1. WMnP (space group Pnma): r²SCAN bulk modulus 222 GPa